Compound & Space group & Case & Method & Result & measured \\
\hline
Mg3In2Si3O12 & #62 & - & r²SCAN & average volume per atom 11.5 Å^3/atom & - \\
CuMnS2 & Cm & - & r²SCAN & net spin moment 1.00 μB per atom & - \\
ordered Sn0.5Ge0.5Te0.5S0.5 & #160 & (10-17) surface plane & r2SCAN+rVV10 & γ_surf 0.34 J m⁻² & - \\
YB2C2 & #127 & (001) surface plane & r²SCAN & work function 3.29 eV & - \\
Cu6PtO8 & #12 & - & r²SCAN & ρ_calc 6.57 g/cm3; formation energy with respect to competing phases 68 meV atom⁻¹; energy of cohesion 4.12 eV per atom; DOS(E_F) 0.16 per eV per atom & - \\
SbC2N2F5 & Cmcm & (041) surface & r2SCAN+rVV10 & γ_surf 0.17 J m⁻² & - \\
VN (vanadium nitride) & #194 & (10-12) surface plane & r²SCAN & work function 3.81 eV & VN (Fm-3m): work function = 3.56 eV \\
ordered Mg0.25Cd0.25Zn0.5Te & #121 & Sb_Te & r2SCAN, against HSE06's band edges & E_A − E_V of the dopant 0.76 eV; deepest defect level measured from the nearest band edge 0.76 eV & - \\
Sc4SbS2 & #63 & - & r²SCAN & K_0 91 GPa & - \\
PbVO3(OH) & #2 & - & HSE06 & calculated smallest direct gap 3.76 eV & - \\
MgNiGa2 & #63 & (010) surface plane, ISPIN = 1 & r2SCAN+rVV10 & γ_surf 1.21 J m⁻² & - \\
Mg4NiRh6As6 & #119 & - & r²SCAN & net spin moment 0.00 μB per atom & - \\